Computed values

HSE06 hybrid DFT gives a Si DB (Ge, O and Si back bonds) + H near the interface of HfO2/SiO2 with Si0.75Ge0.25(001) pseudomorphic to Si (0.6 Å into the Si0.75Ge0.25 from interface 1, the upper (001) face of Si0.75Ge0.25 against SiO2) (remark: one site in one model; a lower structure may be missing; this method missed its lab check) an E_bind of H (isolated-atom reference, positive = stable against loss of the atom), same charge 0 with and without the atom of 3.51 eV, a binding energy relative to an isolated H atom (positive if bound) with the Fermi level at the valence band maximum of Si0.75Ge0.25 of 3.24 eV, a hydrogen binding energy referenced to the isolated atom (Fermi energy at the center of the Si0.75Ge0.25 bandgap, positive if favorable) of 3.51 eV and an energy released on binding a free H atom with the Fermi level at the bottom of the Si0.75Ge0.25 conduction band of 3.51 eV. scalar-relativistic Hartree-Fock predicts that a neutral Li atom interacting with a neutral Si atom in vacuum (lowest electronic state found, classical scattering by the repulsive part of the potential, by centre-of-mass energy) (remark: not checked against measurements) has a diffusion cross-section Q⁽¹⁾ at E = 100 eV of 1.38 Å², a diffusion cross-section Q⁽¹⁾ at E = 300 eV of 0.656 Å², a diffusion cross-section Q⁽¹⁾ at E = 1000 eV of 0.220 Å² and a diffusion cross-section Q⁽¹⁾ at E = 3000 eV of 0.0660 Å². r2SCAN meta-GGA predicts that Pd interstitial in a-TiN (relaxed from the largest voids, mean over sites) (remark: not checked against measurements; a learned potential made the glass; the glass settled further at some sites) has a solution energy referenced to bulk Pd of 0.06 eV. HSE06 hybrid DFT predicts that the N_O defect in a-In-Ga-Zn-O with a cation ratio of In:Ga:Zn = 2:1:3 (at an O site originally bonded to In at 2.05 Å, Zn at 2.16 Å, In at 2.28 Å, In at 2.29 Å) (remark: a learned potential made the glass; not checked against measurements, and a related check on crystals missed; the RPA puts such levels lower in energy; one site in one model) has a (1+/1−) charge transition level below the CBM of 0.49 eV. r2SCAN-D4/SMD//B3LYP-D4 gives the aqueous cleavage of the Ge-Si bond of GeH(SiH3)F-SiH3 (a cluster model of SiGe) by HF (3 further explicit waters, etchant at 1 mol/L, associative path) (remark: this method missed its lab check) a Gibbs free energy of the reactant complex relative to the separated reactants at 25 °C of 20.7 kJ mol⁻¹, a ΔG(INT) vs. separated reactants (adduct, 25 °C) of 31.3 kJ mol⁻¹, a free energy of the second transition state (Ge–Si bond breaking and hydrogen transfer) with respect to the isolated reactants at 25 °C of 148.0 kJ mol⁻¹ and a free energy of the product complex with respect to the isolated reactants at 25 °C of -0.6 kJ mol⁻¹. PBEsol on r2SCAN geometries gives amorphous W2N with one W atom replaced by Zn (mean over sites) (remark: not checked against measurements; a learned potential made the glass; sites were chosen for an easy hop of the host's atom) an impurity–vacancy binding energy with a neighboring V_W (positive values mean attraction) of 0.05 eV. B2GP-PLYP-D3(BJ)//ωB97X-D3(BJ) predicts that gaseous AlOBr (name: bromooxoaluminium) (remark: not checked against measurements) has an ionization energy without geometry relaxation of 10.13 eV, an AIE of 9.86 eV, an EA_vert of 0.94 eV, an adiabatic EA of 1.69 eV and an anion vertical electron detachment energy (VEDE) of 2.49 eV. r2SCAN+rVV10 predicts that wurtzite Al0.75Sc0.25N with Ca on 2.08% of the cation sites and Zr on 2.08% of the cation sites (stress-free, one quasi-random Al34Sc12ZrCaN48 cell, uniform polarization reversal through the layered hexagonal structure) (remark: not checked against measurements) has a ferroelectric switching energy barrier of 117.6 meV per formula unit, an energy of the switched state referenced to the as-built state, dopants staying on the same sites of 10.2 meV per formula unit and a P_s along c (ΔP/2) of 114.3 μC/cm². ωB97M-V//ωB97X-D3(BJ) predicts that the gas-phase dissociation Se(NMe2)2⁺ → Se(NMe2) + NMe2⁺ (remark: not checked against measurements; a ground state's spin is unsure; the ion is taken intact, though it has a lower isomer) has a D(0 K) of 3.34 eV. r2SCAN+rVV10 gives S-site Ga in free-standing 2H-WS2 single layer a favoured charge state q for E_F in the middle of the gap of 0.00 e. r2SCAN+rVV10 predicts that Mo(110) with a top layer of composition Mo0.75Zn0.25 (remark: the added element's arrangement is assumed) has a work function φ of 4.56 eV. HSE06 hybrid DFT gives an As dangling bond (backed by two Ga and one In) near the interface of Al2O3 on In0.5Ga0.5As(110) (0.6 Å into the In0.5Ga0.5As from interface 1, the upper (110) face of In0.5Ga0.5As against Al2O3) (remark: one site in one model; the defect moves or rebonds away from this site; this method failed its lab check on Si and SiC) a (0/-1) charge transition level above the VBM of In0.5Ga0.5As of 0.00 eV.